Task: estimate the PBEsol on r2SCAN+rVV10 geometries result for a free-standing (001) film of 6 cation layers cut from polar orthorhombic (Pca21) HfO2 (polar axis c, 1×2 cell, with 2 × (OH⁻ added on the positive face and H⁺ added on the negative face), doped with 2 Nd for Hf and 1 O vacancy per 52 Å² cell, dopants in the middle layers) (remark: not checked against measurements; the doped film is only metastable).
Answer: solution energy (taking up hexagonal Nd2O3 and giving off monoclinic HfO2) -0.07 eV per Nd